[r2SCAN-D4//ωB97X-D3(BJ)] gas-phase dissociative electron attachment e⁻ + Ir(hfac)(CO)2 → Ir(CO)2 + hfac⁻, hfac: hexafluoroacetylacetonato (remark: not checked against measurements): reaction threshold energy from thermochemistry at 0 K = 0.84 eV